First-principles data

Crystal; Symmetry; System; Method; Remark; Result; expt.
[Ce(H3SiO4)(H2O)7]²⁺ in aqueous solution; -; "dodecahedral, doublet, ligand bound by 1 O, protonated at O ×3; ligand, in any protonation state: silicate"; ωB97M-V/SMD//B3LYP-D4 with no outer waters; -; "Wiberg bond order of the Ce–O bond to the ligand 0.67; lowest Ce–O(H2O) WBI 0.27; largest Ce–water Wiberg bond order 0.30"; -
InGaZnO4 (R3m) with Nb on 25% of the Zn sites (3.1×10²¹ cm⁻³); -; crystal with Ga and Zn in separate layers, periodic array of neutral dopants, at the undoped r2SCAN lattice, no spin-orbit coupling; TASK on r2SCAN geometries; "not checked against measurements; the valence band edge is ill-defined"; "energy of the lowest majority-spin VBM-derived level relative to the undoped VBM -2.345 eV; spectral weight of the lowest majority-spin VBM-derived level 8 %; ΔE on doping, 2nd-lowest split VBM level (majority spin) -1.188 eV; majority-spin spectral weight of the second-lowest VBM sublevel 13 %; shift on doping of the third-lowest level into which the valence band edge splits (majority spin) -1.034 eV; spectral weight of the third-lowest level into which the valence band edge splits (majority spin) 12 %"; -
amorphous Al2O3 bearing 7.2 OH groups per square nanometer; -; Co atom (bonded to 7 C) of intact adsorbed CoCp(CO)2, 0.90 nm⁻² coverage; r2SCAN ΔSCF on r2SCAN+rVV10 geometries; "its lab check passed, but had no case like this; one small patch, and a learned potential made the glass; the surface is metastable, as it has a lower form; its calibration, in a metal, may not carry over; less sure for a transition metal in a compound"; Co 2p3/2 core ionization energy (relative to the vacuum level of the surface with no adsorbate, calibrated using one experimental peak) 786.62 eV; -
reaction Ru(C6H6)(chd)* → Ru(cyclo[CCHCHCHCHCH])(chd)* + H* on Ru(0001) precovered with 3.8 CO per nm²; -; 1.59 nm² cell, chd: 1,3-cyclohexadiene; optB88-vdW//rev-vdW-DF2; the same calculation in rev-vdW-DF2 missed its lab check on clean surfaces' barriers; "activation energy from the adsorbed reactant 0.92 eV; transition-state energy relative to the separately adsorbed products 3.11 eV"; -
bare W(110) vs. methylated amorphous SiO2 standing in for SiOCH, σ(Si-CH3) = 2.8 nm⁻², σ(OH) = 1.4 nm⁻²; -; "initial uptake of bis(ethylcyclopentadienyl)ruthenium after the inhibitor aniline (100 Pa; a layer with a one-molecule gap in each cell wherever it stays), at 10 Pa precursor"; transition-state theory on rev-vdW-DF2//r2SCAN+rVV10 (no better than guessing on published processes); "this method missed its lab check on sticking probabilities; first steps on ideal surfaces, not a film's selectivity; one patch of a glass that a learned potential made; the slab may have a lower form; this approach missed its lab check on selectivity; uptake on SiOCH is rough; uptake on W(110) may be too high"; "log10 of the ratio of the uptake rate on W(110) to that on SiOCH at 250 °C 17.8; log10 of the ratio of the uptake rate on W(110) to that on SiOCH at 350 °C 15.0"; -
amorphous oxide with a metal composition of In:Ga:Zn = 4:1:1; -; O atom (neighbours Ga at 1.82 Å (which has 4 O), In at 2.06 Å (4 O), In at 2.08 Å (6 O)), non-defective cell, melt-quench realization 2, spectrum broadened by 1 eV, photon energies calibrated using the experimental ZnO peak; r2SCAN with a full core hole; "not checked against measurements; a learned potential made the glass"; "cross section at the 1st of 3 maxima in the O K-edge NEXAFS spectrum 0.97 Mb; O K-edge XANES peak height (absolute cross section, 2nd of 3 peaks) 1.04 Mb; peak absorption cross section σ_peak at the oxygen K edge (3rd peak out of 3) 0.44 Mb"; -
IGZO (InGaZnO4); P2/m; (O_i + Al_Ga) complex, row-ordered Ga/Zn, charge state 0, at the O site coordinated to 1 Ga (1.94 Å) and 3 In (2.21–2.23 Å); r²SCAN; such values missed their lab check; "initial-state shift in O 1s core-electron binding energy (ΔCEBE) from its perfect-crystal value, for a single atom 3.9 Å from the defect center 0.16 eV; O 1s core-electron binding energy shift ΔCEBE referenced to defect-free bulk (initial-state model, mean of 2 atoms at a distance of 4.2 Å from the defect centre) -0.20 eV; initial-state shift in O 1s core-electron binding energy (ΔCEBE) from its perfect-crystal value, for a single atom 4.4 Å from the defect center -0.17 eV"; -
single-silanol-terminated (101) surface of α-cristobalite SiO2 with a hydroxyl density of 4.9 nm⁻²; -; "etch step (*O)3ZrF + HCl(g) → (*O)2ZrClF···*OH (HCl adding across the Zr-O back bond; Zr in place of the reacting Si atom), simulation cell of 1.63 nm²"; transition-state theory on HSE06-D3(BJ)//r2SCAN+rVV10; r2SCAN+rVV10 missed its lab check on barriers; "common logarithm of the rate in s⁻¹ per empty site for crossing the barrier from the gas at 1 Torr and 250 °C 4.1; common logarithm of the rate in s⁻¹ per empty site for crossing the barrier from the gas at 1 Torr and 600 °C 3.5"; -
isolated neutral Cl–Ti diatomic system; -; lowest state found, head-on (180° c.m. scattering), c.m. energies; scalar-relativistic LDA; not checked against measurements; "distance of closest approach at 1 eV 1.571 Å; distance of closest approach at 3 eV 1.518 Å; distance of closest approach at 10 eV 1.388 Å; distance of closest approach at 30 eV 1.192 Å; distance of closest approach at 100 eV 0.924 Å; distance of closest approach at 300 eV 0.704 Å"; -
HZO (HfZrO4); P-1; Bi_Zr defect, ordered alloy; r²SCAN; -; "Bader charge on Bi for defect charge state q = +1 2.64 e; Bader charge on Bi for defect charge state q = -1 2.03 e"; -
Ni at the Cu(111)/Ru(0001) coincidence interface; -; substituting on the most open Cu site, one solute atom per 0.72 nm², matched at 13:12 surface cells, rotated by 16.1°, Ru strained by -2.7% and -2.7%; r²SCAN; "not checked against measurements; an idealized interface, with no sites tried inside the Ru"; segregation energy from substitutional solution in bulk copper (negative when the solute is bound) -0.03 eV; -
2H-molybdenum(IV) sulfide; -; H_i defect; HSE06; not checked against measurements; "highest stable charge q 1 e; lowest stable charge state q -1 e"; -
a-Si3N4 surface bearing 4.3 NH2 groups and 4.3 NH groups per nm²; -; "bis(ethylcyclopentadienyl)ruthenium adsorbed on a full inhibitor layer of butyltrihydroxysilane (bound by Si(nBu)(OH)3 + NH2* → SiC4H11O3* + NH3; 3.4 per nm²), less one molecule per cell,, A = 1.16 nm² per cell"; transition-state theory on ωB97M-V//r2SCAN+rVV10; "not checked against measurements; one patch of a glass that a learned potential made; the reference layer relaxed to a lower form; the slab has a lower form; with estimated vibrations"; "Arrhenius activation energy for molecular desorption (250 °C) 1.30 eV; decadic logarithm of the molecular desorption rate constant in s⁻¹ at 150 °C 2.7; decadic logarithm of the molecular desorption rate constant in s⁻¹ at 250 °C 5.7; decadic logarithm of the molecular desorption rate constant in s⁻¹ at 350 °C 7.7"; -
Si(001)-(2×1):H surface (termination intact outside the sites involved); -; band of the antisymmetric deformation of CH3 bonded to Ge (2 modes per cell) at the reacting site after the step SiH3CH3(g) → SiH3* + CH3* (at the two atoms of one dimer (bare Ge and bare Ge)), in-plane cell area of 2.4 nm²; rev-vdW-DF2; the product may have lower forms; intensity-weighted band centre (harmonic) 1401 cm⁻¹; -
the reaction SiH2Cl2* → SiH2Cl* + Cl* on Si-terminated TaSi2(10-12); -; -; RPBE//rev-vdW-DF2; -; "activation energy from the adsorbed reactant 0.25 eV; apparent activation energy relative to the gas-phase reactant 0.28 eV"; -
rhodium silicide (RhSi); Pnma; (102) face, outer planes as cut: Rh/Rh/Si/Rh at depths of 0.0/0.5/1.1/1.4 Å, axes: 5.6 × 3.1 × 6.4 Å; r2SCAN+rVV10//rev-vdW-DF2; not checked against measurements; E_vac − EF 4.3 eV; -
MoSi2(10-11) surface reaction MoOI2* → MoOI* + I* (hexagonal crystal structure, Si-terminated slab); -; -; rev-vdW-DF2; "this method puts whole depositions too far uphill; the surface itself rearranges"; reaction energy with each species adsorbed separately -0.07 eV; -
[Ni(C2H4O7P2)(H2O)4]²⁻(aq); -; "octahedral, triplet, ligand bound by 2 phosphoryl O, protonated at alcohol O; ligand, in any protonation state: 1-hydroxyethane-1,1-diphosphonate"; B3LYP-D4/C-PCM with no outer waters; -; "oxygen–hydrogen bond length for the most positive hydrogen 0.971 Å; E_ZPE 483.8 kJ/mol; coordination number of the Ni center 6"; -
the reaction cyclo[C(CHCH)CHCHCHCHCH]* → cyclo[C(CCH)CHCHCHCHCH]* + H* on Mo(110); -; -; RPBE//rev-vdW-DF2; not checked against measurements; reaction energy with each species adsorbed separately -0.62 eV; -
TiN (100), bare; -; "reaction [C2H5O]* + Ru(EtCp)(dmpd) → dmpd* + [C2H5O]Ru(EtCp) (Ru(EtCp)(dmpd) = (2,4-dimethylpentadienyl)(ethylcyclopentadienyl)ruthenium) at a full inhibitor layer of ethanol (bound by EtOH → C2H5O* + ½ H2; 6.7 per nm²), less one molecule per cell,, 10 Pa gas pressure, 1.78 nm² cell"; transition-state theory on r2SCAN+rVV10; "not checked against measurements; from a constrained structure, not a true saddle; the final products' energy is unknown; with estimated vibrations"; "log10 of the net rate per site in s⁻¹ at 150 °C, for this reaction in the absence of competing ones -58.7; log10 of the net rate per site in s⁻¹ at 250 °C, for this reaction in the absence of competing ones -47.8; log10 of the net rate per site in s⁻¹ at 350 °C, for this reaction in the absence of competing ones -40.3"; -
gas-phase ion-pair formation e⁻ + GaMe2F → GaMe2⁺ + F⁻ + e⁻; -; -; r2SCAN-D4//ωB97X-D3(BJ); not checked against measurements; thermochemical threshold at 0 K 8.49 eV; -
reaction HF + Ga(OH)2(NHGa(OH)2(H2O))(H2O) → Ga(OH)2(NH2)(H2O) + GaF(OH)2(H2O) in water; -; un-ionized molecules at 1 M in pure water, without explicit solvation; DLPNO-CCSD(T)/CBS//B3LYP-D4 plus ωB97M-V/SMD solvation; "checked against only a few measurements; the continuum hydrates HF too weakly"; ΔG at 25 °C -53.6 kJ/mol; -
(Sc_Al, O_N) defect pair at the 180° domain wall parallel to (11-20) in hexagonal wurtzite AlN; -; armchair-type inversion boundary, defect complex of charge +1 at fractional coordinates (0.333, 0.667, 0) and (-0.333, 0.333, 0) of the nonpolar parent phase, one per 107 Å² of wall; PBEsol on r2SCAN+rVV10 geometries; "not checked against measurements; uncorrected for its images' field, which can attract the wall"; "E_bind (defect–wall, positive when attractive) 0.166 eV; absolute energy difference between the two domains 0.000 eV"; -
gas-phase dipolar dissociation e⁻ + ZrF4(C2H4) → ZrF4⁻ + C2H4⁺ + e⁻; -; -; ωB97M-V//ωB97X-D3(BJ); not checked against measurements; thermochemical threshold at 0 K 10.01 eV; -
gaseous RuH(PF3); -; name: hydrido(trifluorophosphine)ruthenium; ωB97X-D3(BJ); -; "Ru–H distance 1.563 Å; Ru–P distance 2.064 Å; H–Ru–P angle 81 deg"; -
the third transition state in the aqueous cleavage of the Si-N bond of Si(NHSiH3)2(OH)-NHSiH3 (a cluster model of silicon nitride) by water (helped by ethylenediamine); -; "3 further explicit waters, etchant at 1 mol/L, associative path; at this point: H transfer"; ωB97M-V/SMD//B3LYP-D4; -; "Si-N Wiberg bond order (bond to the leaving group) 0.55; IAO-derived charge of the silicon center 1.74 e; IAO partial charge of the leaving nitrogen atom -1.03 e"; -
isolated neutral Nb–Os diatomic system; -; lowest potential curve found, separated-atom asymptote set to zero; scalar-relativistic r2SCAN; not checked against measurements; "pair potential V(r) at r = 0.35 Å 10444.2 eV; pair potential V(r) at r = 0.4 Å 7168.2 eV; pair potential V(r) at r = 0.45 Å 5013.2 eV; pair potential V(r) at r = 0.5 Å 3536.3 eV; pair potential V(r) at r = 0.6 Å 1883.6 eV; pair potential V(r) at r = 0.7 Å 1079.8 eV"; -
fluorinated (-111) facet of m-HfO2 carrying 18.3 F per square nanometre; -; reaction Hf* + F* + Zn(C2H5)2(g) → Hf(C2H5)* + ZnF(C2H5)(g) at a top Hf atom (originally bonded to already come out onto the surface, 6.3 Å from its site, and has 6 F), surface: rebuilt, cell area: 1.31 nm²; RPBE//r2SCAN+rVV10; "not checked against measurements; the surface has many rebuilt forms, and lower ones may exist; the surface is metastable, as it has a lower form"; energy of reaction for ligand uptake 1.22 eV; -
Al; Fm-3m; -; rev-vdW-DF2; -; cohesive energy Ec 3.35 eV/atom; cohesive energy 326.4 kJ/mol (enthalpy of atomization)
amorphous Ga2O3; -; Ga atom (bonded to 4 O at 1.85 to 1.90 Å) (the lower in coupling of 2 such), quenched, defect-free, sample ID 2; r2SCAN with semicore states; "such values missed their lab check; a learned potential made the glass"; ⁷¹Ga QCC (C_Q) 17.4 MHz; -
gas-phase reaction AlCl2(OSiH3) → AlCl(OSiH3) + Cl; -; -; a collision-limit estimate on r2SCAN-D4//PBE0-D3(BJ); not checked against measurements; "log10 k∞ (s⁻¹), upper bound, 200 °C -35.4; log10 k∞ (s⁻¹), upper bound, 300 °C -26.2; log10 k∞ (s⁻¹), upper bound, 400 °C -19.8"; -
(Ta, N) co-doped anatase TiO2 (1 Ta_Ti + 1 N_O in 16 f.u.); -; lowest arrangement found, stress-free, space group Pm, the ideal anatase cell's axes a ≤ b, single domain at 0 K and fixed strain; GGA-PBEsol; the same calculation in r2SCAN+rVV10 missed its lab check; "avg. static dielectric constant κ 52.6; static relative permittivity along the a axis 61.3; static permittivity εb 67.7; static permittivity parallel to the c axis 28.9"; -